[r²SCAN] alpha-beryllium oxide, migration of the N interstitial, path: the lowest for long-range travel, charge -3 (remark: not checked against measurements): migration barrier at a hydrostatic volume change of -1.5% = 2.993 eV, migration barrier at a hydrostatic volume change of +1.5% = 2.836 eV, migration barrier at +2% biaxial strain in the (001) plane = 2.878 eV, migration barrier at -1% strain under uniaxial stress along [100] in the most favourable orientation = 2.900 eV, migration barrier at +1% strain under uniaxial stress along [100] in the most favourable orientation = 2.920 eV